First-principles data

1. hydroxyl-terminated bixbyite In$_2$O$_3$(111) with 3.4 bridging OH groups per square nanometer, Mo atom (in F5Mo; bonded to 5 F, and to O of the surface) of reacted MoF6 (split into F5MoO (with O from the slab, on In) and F (on In)), surface coverage 0.56 nm⁻²: r²SCAN ΔSCF on r²SCAN+rVV10 geometries (remark: not checked against measurements; other products may be lower; less sure for a transition metal in a compound) initial-state contribution to the Mo 3d5/2 core-level shift relative to Mo bonded to 6 F in gas-phase MoF$_6$ -2.88 eV
2. clean wurtzite ZnO(10$\bar{1}$0), Mo atom (in ClMoO2; bonded to 2 O and Cl, and to 2 O of the surface) of reacted MoO2Cl2 (split into ClMoO2 (on O and Zn) and Cl (on Zn)), surface coverage 0.75 nm⁻²: r²SCAN ΔSCF on r²SCAN+rVV10 geometries (remark: not checked against measurements; other products may be lower; less sure for a transition metal in a compound) molybdenum 3d5/2 binding-energy shift due to initial-state effects, relative to Mo bonded to 2 O and 2 Cl in an isolated MoO$_2$Cl$_2$ molecule -0.57 eV